r2SCAN predicts that interstitial F in ZnHfN2 [P3m1] (remark: may include the filling of a band) has an interstitial fluorine binding energy of 0.82 eV.